- Ge₅Si (I4̄m2, #119): GFN1-xTB (tight binding) mean atomic volume 23.9 Å3/atom
- B2 CaCd (Pm-3m): SevenNet-l3i5 (machine-learned potential) mean atomic volume 28.8 Å3/atom
- Sn3Si5Ge8 (Pmm2): PET-MAD-S 1.6 (machine-learned potential) mean atomic volume 24.0 Å3/atom
- GdIr₄In₂Si₄ (I4̄2m, #121): PBE+U mean atomic volume 18.2 Å3/atom